Calculations on an O atom (bonded to 1 In, 1 Ga and 1 Zn; 3.90 Å from the defect) at an O vacancy holding one H (charge +1; as H on metal; the missing O was bonded to 2 In and 2 Ga; nearest metals Ga at 2.1 Å, In at 2.2 Å, In at 2.2 Å, Ga at 2.4 Å and In at 3.5 Å) in a-In–Ga–Zn–O with cation ratio In:Ga:Zn = 3:2:1 with r2SCAN (remark: such values missed their lab check; a learned potential made the glass; the sign means little, as η is near 1) yield a C_Q(¹⁷O) of 4.09 MHz and an electric field gradient asymmetry parameter of 0.97.

Calculations on an O atom (neighbours Ga at 1.90 Å (which has 4 O), Ga at 1.93 Å (5 O), Ga at 1.94 Å (5 O), Ga at 2.31 Å (4 O); 2.61 Å from the defect) at interstitial H (charge -1; as H on metal; nearest metals Ga at 1.6 Å, Zn at 1.7 Å, Ga at 2.5 Å, Ga at 3.0 Å and In at 3.0 Å) in amorphous In-Ga-Zn oxide (In:Ga:Zn = 2:3:1) with HSE06 on r²SCAN geometries (remark: such values missed their lab check; a learned potential made the glass; usually not the lowest form at this charge; includes a lasting rearrangement of the glass) yield a C_Q(¹⁷O) of 4.07 MHz and an electric field gradient asymmetry parameter of 0.51.

With r2SCAN, we obtain for an O atom (bonded to 2 In and 1 Zn at 1.88 to 2.06 Å) in amorphous In-Ga-Zn oxide (In:Ga:Zn = 1:1:4) (defect-free, quenched sample 3) (remark: such values missed their lab check; a learned potential made the glass) a C_Q(¹⁷O) of 3.28 MHz and an electric field gradient asymmetry parameter of 0.65.

Calculations on an O atom (bonded to 2 In and 1 Zn; 2.53 Å from the defect) at interstitial H (charge -1; as H on metal; nearest metals In at 1.9 Å, In at 2.1 Å, In at 2.8 Å, In at 2.8 Å and Zn at 2.9 Å) in amorphous InGaZnO4 with a low mass density of 4.75 g cm⁻³ with HSE06 on r²SCAN geometries (remark: such values missed their lab check; a learned potential made the glass; the structure isn't a minimum in HSE06; usually not the lowest form at this charge) yield a C_Q(¹⁷O) of 5.43 MHz.

With HSE06 on r²SCAN geometries, we obtain for an O atom (bonded to 1 Ga and 2 Zn; 3.01 Å from the defect) at an O vacancy (charge +2; the missing O was bonded to 1 Ga and 2 Zn; nearest metals Ga at 1.8 Å, Zn at 2.6 Å, Zn at 3.0 Å, Zn at 3.3 Å and Zn at 3.5 Å) in amorphous In-Ga-Zn oxide (In:Ga:Zn = 1:3:6) (remark: such values missed their lab check; a learned potential made the glass; includes a lasting rearrangement of the glass) a C_Q(¹⁷O) of 5.43 MHz.

With r2SCAN, we obtain for an O atom (bonded to 2 In and 2 Ga; 3.77 Å from the defect) at interstitial H (charge +1; as a hydroxyl; nearest metals Ga at 2.4 Å, In at 2.7 Å, Ga at 2.8 Å, In at 2.9 Å and In at 3.1 Å) in amorphous In-Ga mixed oxide with a molar In-to-Ga ratio of 1:1 (remark: such values missed their lab check; a learned potential made the glass; includes a lasting rearrangement of the glass) a C_Q(¹⁷O) of 3.00 MHz and an electric field gradient asymmetry parameter of 0.43.

Calculations on an O atom (bonded to 1 In, 1 Ga and 1 Zn at 1.85 to 2.13 Å) in a-In–Ga–Zn–O with cation ratio In:Ga:Zn = 5:1:3 (defect-free, melt-quenched sample 1) with r²SCAN with semicore states (remark: such values missed their lab check; a learned potential made the glass) yield a C_Q(¹⁷O) of 4.41 MHz.

With LAK on r²SCAN geometries, we obtain for an O atom (bonded to 1 In, 1 Ga and 3 Zn at 2.01 to 2.31 Å) in a-In–Ga–Zn–O with cation ratio In:Ga:Zn = 1:3:2 (defect-free, melt-quenched sample 3) (remark: such values missed their lab check; a learned potential made the glass) a C_Q(¹⁷O) of 1.63 MHz.

With HSE06 on r²SCAN geometries, we obtain for an O atom (bonded to 2 In and 1 Ga; to 2 In, 1 Ga and 1 Zn without the defect; 3.33 Å from the defect) at an O vacancy holding one H (charge -1; as H on metal; the missing O was bonded to 1 In, 1 Ga and 2 Zn; nearest metals Zn at 1.9 Å, Zn at 1.9 Å, In at 2.5 Å, Ga at 2.9 Å and In at 3.4 Å) in a-In–Ga–Zn–O with cation ratio In:Ga:Zn = 1:1:2 (remark: such values missed their lab check; a learned potential made the glass; it may ionize in a larger cell; metals trap two of the electrons, and in HSE06 such forms are almost never as stable as charge +1; includes a lasting rearrangement of the glass) a C_Q(¹⁷O) of 4.74 MHz.

With HSE06 on r²SCAN geometries, we obtain for an O atom (bonded to 3 In; 3.67 Å from the defect) at interstitial H (charge +1; as a hydroxyl; nearest metals In at 2.6 Å, In at 2.6 Å, In at 2.9 Å, In at 3.0 Å and In at 3.2 Å) in glassy In2O3 (remark: such values missed their lab check; a learned potential made the glass; the sign means little, as η is near 1) a C_Q(¹⁷O) of -4.26 MHz.

With r2SCAN, we obtain for an O atom (bonded to 4 Zn; 3.13 Å from the defect) at an O vacancy holding two H (charge 0; as two H on metals; the missing O was bonded to 4 Zn; nearest metals Zn at 1.7 Å, Zn at 1.8 Å, Zn at 2.8 Å, Zn at 2.9 Å and Zn at 3.7 Å) in amorphous Ga-Zn mixed oxide with a molar Ga-to-Zn ratio of 1:5 (remark: such values missed their lab check; a learned potential made the glass) a C_Q(¹⁷O) of 1.83 MHz and an electric field gradient asymmetry parameter of 0.29.

Calculations on an O atom (bonded to 2 In and 1 Ga; 2.78 Å from the defect) at interstitial H (charge -1; as a hydroxyl; nearest metals In at 2.6 Å, In at 2.6 Å, In at 3.2 Å, Ga at 3.2 Å and In at 3.3 Å) in amorphous In-Ga mixed oxide with a molar In-to-Ga ratio of 3:1 with r2SCAN (remark: such values missed their lab check; a learned potential made the glass; it may ionize in a larger cell; metals trap two of the electrons, and in HSE06 such forms are almost never as stable as charge +1) yield a C_Q(¹⁷O) of 5.80 MHz and an electric field gradient asymmetry parameter of 0.40.